Simulation summary

Within r²SCAN, the (110) surface plane of ordered Ba0.1Sr0.1Ca0.8 in P4/m, no. 83 (12.4 Å film) (remark: doubtful: it includes the strain energy of another functional's geometry) is found to have a surface energy per unit area of 0.57 J/m².
The (100) surface plane of BaCuCoAs2 in I-4m2, no. 119 (8.3 Å film) was studied in PET-OMat-S (machine-learned potential), where its surface energy per unit area equals 0.55 J/m².
Within PBE, the (010) surface of Zr2SiGe in P21/m (7.7 Å film) is found to have a surface energy per unit area of 1.64 J/m².
Within PBE, the (001) surface of FeSb2 in Pnnm (6.2 Å film) (remark: doubtful: it includes the strain energy of another functional's geometry) is found to have a surface energy per unit area of 1.28 J/m².